Computed values

baddeleyite-type NbNO (space group P21/c), (010) surface, 7.5 Å film; HSE06@PBE; ionization potential: 3.84 eV